Calculated properties

PBEsol on HSE06 geometries predicts that the Cd$_{\mathrm{Ga}}$–Ge$_{\mathrm{Ga}}$ center in hexagonal GaN (charge +1, spin 1/2, about C1 symmetry, nucleus: Ga with 4 N at 1.92 to 1.97 Å, 1.94 Å from the atom with the most spin) has a ⁶⁹Ga quadrupole coupling constant of -12.6 MHz and a site spin magnetisation (Voronoi-cell integration) of 0.000 electrons.
PBEsol on HSE06 geometries predicts that In on Ga's site next to Mg on Ga's site in β-Ga2O3 (C2/m) (charge +1, spin 1, on the Ga site with 6 O at a mean 2.00 Å and the Ga site with 6 O at a mean 2.00 Å, about C1 symmetry, nucleus: Ga with 4 O at 1.81 to 1.91 Å, 3.65 Å from the atom with the most spin) has a ⁶⁹Ga quadrupole coupling constant of 24.3 MHz and a site spin magnetisation (Voronoi-cell integration) of -0.003 electrons.